Calculated properties

crystal; space group; method; result
BaSbSn₂Sr; Imm2; r2SCAN+rVV10; density of states at the Fermi energy 0.36 per eV per atom
Ti3Zn2Sn; Cmmm; r2SCAN; worst-axis resistivity scaling figure of merit ρ_0 × λ 44.6 ×10⁻¹⁶ Ω m²
CLaMo₂Si₂Y; Cm; r2SCAN; "ħω_p 1.79 eV; root-mean-square Fermi velocity 3.27 ×10⁵ m/s; ρ_0 × λ 58.6 ×10⁻¹⁶ Ω m²; min. plasma freq. 1.41 eV; largest principal plasma frequency 2.09 eV; best-axis ρλ 43.4 ×10⁻¹⁶ Ω m²"
Cu₃F₁₂RhTl₂; C2/m; HSE06; computed direct gap E_g^dir 1.57 eV
C₆H₈Li₂O₄; P1̄; r2SCAN+rVV10; "average Bader charge of Li 0.91 e; average Bader charge of H 0.01 e; average Bader charge of C 0.58 e; average Bader charge of O -1.35 e"
strontium scandate (SrSc₂O₄); Fd3̄m; r2SCAN; "O quadrupolar asymmetry parameter η_Q 0.00; size of the O NMR quadrupolar coupling C_Q 1.92 MHz; max. NQR freq. (O) 0.575 MHz"
Cr₂FeNRh; Pmm2; r2SCAN; "elastic modulus c11 339 GPa; elastic modulus c12 94.6 GPa; elastic modulus c13 92.0 GPa; elastic modulus c22 292 GPa; elastic modulus c23 95.7 GPa; elastic modulus c33 342 GPa"
MnZnZr₂; P4/mmm; r2SCAN; "4d orbital population per Zr atom (occupied states) 3.4; zirconium 4d band centre (filled states only, Fermi level at zero) -1.84 eV; 3d orbital population per Mn atom (occupied states) 5.6; manganese 3d band centre (filled states only, Fermi level at zero) -2.64 eV; 3d orbital population per Zn atom (occupied states) 9.9; zinc 3d band centre (filled states only, Fermi level at zero) -7.29 eV"
B₂Pt₈Zn; C2/m; r2SCAN; "lightness in the CIE L*a*b* color space 80; a* 0.00; CIELAB b* 7; colour coordinate C* (CIELAB) 7"
O₄Ti₃; Fmm2; HSE06; computed VBM–CBM gap 0.73 eV
Mg₃SnZn₈; P3m1; r2SCAN; density of states at the Fermi level with spin-orbit coupling 0.24 per eV per atom
CrCsH₆Rb₂; Fm3̄m; r2SCAN; "antiferromagnetic ordering temperature 5.2 K; MFA critical temperature T_c 7.2 K; Curie–Weiss θ -10 K; magnon band width 1.5 meV"